Compound & Case & Method & Remark & Result \\
\hline
baddeleyite-type HfO$_2$ & Ca replacing Hf complexed with W replacing Hf (Ca$_{Hf}$–W$_{Hf}$), ground-state configuration in each charge state & DFT-r2SCAN & not checked against measurements & lowest eigenvalue of the elastic dipole tensor in charge state 0 (positive for lattice expansion) -0.5 eV; middle principal value of the elastic dipole tensor P$_{ij}$ at q = 0 (positive = expands the crystal) 3.4 eV; P$_1$ in the 0 charge state (elastic dipole principal values ordered P$_1$ ≥ P$_2$ ≥ P$_3$, positive for dilatation of the crystal) 4.5 eV \\
α-quartz SiO$_2$(0001) (9.7 geminal silanols nm⁻²) & reaction O-H* + InMe3 → O-InMe2* + CH4 (first ligand exchange), cell cross-section 1.44 nm² parallel to the surface & RPBE//r²SCAN+rVV10 & not checked against measurements & adsorption energy prior to reaction, negative for binding 0.35 eV; net reaction energy including product desorption, from separated reactants to separated products -1.15 eV; E$_{rxn}$ with the gaseous product still adsorbed, relative to the separated reactants -1.04 eV; energy cost of desorbing the gaseous product from the surface -0.10 eV \\